Simulation summary

HSE06 run on 4H-SiC (P63mc), S on C's site, 4H polytype, hexagonal (h) C site, neutral (remark: from a small supercell, whose images affect the defect strongly) finished: interatomic separation r(S-Si) for the 3 Si atoms closest to S = 2.15 Å, spring constant along the S–Si axis for each of the 3 nearest Si atoms = 9.8 eV/Å², interatomic distance r(S–Si) to the 4th closest Si atom = 2.44 Å, S–Si stretching force constant for the 4th nearest Si atom = 1.5 eV/Å²
HSE06 run on Si-I, substitutional S impurity, charge +2 (remark: from a small supercell, whose images affect the defect strongly) finished: interatomic separation r(S-Si) for the 4 Si atoms closest to S = 2.42 Å, spring constant along the S–Si axis for each of the 4 nearest Si atoms = 1.7 eV/Å²